First-principles data

When the ML WSe2/IrO2(110) interface is calculated with r²SCAN+rVV10 with HSE06 band edges (remark: this method failed a lab check: a barrier's change between two contacts, against spectra), the E_c − E_F at the interface is 1.79 eV and the E_F − E_v at the interface is -0.0404 eV. When Fe(110) on top of baddeleyite-structured HfO2(−111) is calculated with r²SCAN+rVV10 with HSE06 band edges, the E_c − E_F at the interface is 1.90 eV. We ran r²SCAN+rVV10 with HSE06 band edges on δ-Ni2Si(001) on top of hexagonal K3Sb(10-11) (remark: this method failed a lab check: a barrier's change between two metals on one substrate) and found that its E_c − E_F at the interface is -0.313 eV and its E_F − E_v at the interface is 1.18 eV. When P42/mnm RuO2(110) on Fm-3m SrO(100) is calculated with r²SCAN+rVV10 with HSE06 band edges (remark: this method failed a lab check: a barrier's change between two metals on one substrate), the E_c − E_F at the interface is 3.56 eV and the E_F − E_v at the interface is 1.22 eV. We ran r²SCAN+rVV10 with HSE06 band edges on the ML α-In2Se3 (octahedral In down)/Cu(100) interface (remark: the sheet didn't stay whole; this method failed a lab check: a barrier's change between two contacts, against spectra) and found that its E_c − E_F at the interface is -0.456 eV and its E_F − E_v at the interface is 1.99 eV. We ran r²SCAN with HSE06 band edges on a Ti5Ge3/Si(100) Schottky contact and found that its E_c − E_F at the interface is 0.333 eV and its E_F − E_v at the interface is 0.786 eV. We ran r²SCAN with HSE06 band edges on a ZrSi2/Si(110) Schottky contact, with Pt segregated at the interface (remark: this method failed a lab check: a barrier's change on adding atoms) and found that its E_c − E_F at the interface is 0.594 eV and its E_F − E_v at the interface is 0.525 eV. When cubic SrMg(100) on top of cubic SrS(100), coincidence cell 2 is calculated with r²SCAN+rVV10 with HSE06 band edges (remark: this method failed a lab check: a barrier's change between two metals on one substrate), the E_c − E_F at the interface is 0.377 eV and the E_F − E_v at the interface is 3.04 eV. We ran r²SCAN+rVV10 with HSE06 band edges on L12 NbIr3(110) on top of fluorite ThO2(110) (remark: this method failed a lab check: a barrier's change between two metals on one substrate) and found that its E_c − E_F at the interface is 2.53 eV and its E_F − E_v at the interface is 3.50 eV. When trigonal SiTe2(01-11) on top of cubic NaBr(100) is calculated with r²SCAN+rVV10 with HSE06 band edges (remark: this method failed a lab check: a barrier's change between two metals on one substrate), the E_c − E_F at the interface is 2.99 eV and the E_F − E_v at the interface is 2.35 eV. We ran r²SCAN+rVV10 with HSE06 band edges on hexagonal Hf(0001) on top of cubic C(111), coincidence cell 3 (remark: this method failed a lab check: a barrier's change between two metals on one substrate) and found that its E_c − E_F at the interface is 4.09 eV and its E_F − E_v at the interface is 1.22 eV. When hexagonal LiPd(10-11) on top of orthorhombic AlGaN2(010) [wurtzite (10-10)] is calculated with r²SCAN+rVV10 with HSE06 band edges (remark: this method failed a lab check: a barrier's change between two metals on one substrate), the E_c − E_F at the interface is 2.15 eV and the E_F − E_v at the interface is 2.24 eV. We ran r²SCAN+rVV10 with HSE06 band edges on P-6m2 WN(10-12) on P-43m Cu3TaSe4(100) (remark: this method failed a lab check: a barrier's change between two metals on one substrate) and found that its E_c − E_F at the interface is 1.34 eV and its E_F − E_v at the interface is 1.06 eV. We ran r²SCAN+rVV10 with HSE06 band edges on rutile IrO2(110) on top of cubic BaF2(111), coincidence cell 2 (remark: this method failed a lab check: a barrier's change between two metals on one substrate) and found that its E_c − E_F at the interface is 4.61 eV and its E_F − E_v at the interface is 4.23 eV. When orthorhombic Pd2B(110) on top of tetragonal SnO2(110), coincidence cell 2 is calculated with r²SCAN+rVV10 with HSE06 band edges (remark: this method failed a lab check: a barrier's change between two metals on one substrate), the E_c − E_F at the interface is 0.0813 eV and the E_F − E_v at the interface is 2.77 eV. When monoclinic CuAl(001) on top of rock-salt MgO(100) is calculated with r²SCAN+rVV10 with HSE06 band edges (remark: this method failed a lab check: a barrier's change between two metals on one substrate), the E_c − E_F at the interface is 3.07 eV and the E_F − E_v at the interface is 3.62 eV. When Ta(110) on MgO(001) (rock salt structure) is calculated with r²SCAN+rVV10 with HSE06 band edges, the E_c − E_F at the interface is 2.74 eV. We ran r²SCAN with HSE06 band edges on Nb on CdSe(000-1) (remark: this method failed a lab check: a barrier's change between two contacts on one III–V crystal; this method failed a lab check: a barrier's change between two nitrides or other such compounds on Si or Ge) and found that its E_c − E_F at the interface is 0.0401 eV and its E_F − E_v at the interface is 1.37 eV. When a Be/Si(110) Schottky contact is calculated with r²SCAN with HSE06 band edges, the E_c − E_F at the interface is 0.255 eV and the E_F − E_v at the interface is 0.864 eV. When Be on Si is measured, the Schottky barrier for electrons is 0.75 eV (lightly doped n-type, diode saturation current) and the Schottky barrier for holes is 0.56 eV (p-type). We ran r²SCAN+rVV10 with HSE06 band edges on Na(110) on top of La2SiO5(−101) and found that its E_c − E_F at the interface is 1.52 eV. When fcc Pd(100) on top of cubic BaZrO3(100) is calculated with r²SCAN+rVV10 with HSE06 band edges (remark: this method failed a lab check: a barrier's change between two metals on one substrate), the E_c − E_F at the interface is 2.21 eV and the E_F − E_v at the interface is 2.47 eV. We ran r²SCAN+rVV10 with HSE06 band edges on Fm-3m NiSi2(110) on F-43m BN(110) (remark: this method failed a lab check: a barrier's change between two metals on one substrate) and found that its E_c − E_F at the interface is 2.14 eV and its E_F − E_v at the interface is 3.65 eV. When YGe on Si(111) is calculated with r²SCAN with HSE06 band edges, the E_c − E_F at the interface is 0.388 eV and the E_F − E_v at the interface is 0.731 eV. When TiN(001) on Zr-ended SrZrO3(010) (orthorhombic perovskite structure) is calculated with r²SCAN+rVV10 with HSE06 band edges, the E_c − E_F at the interface is 1.08 eV.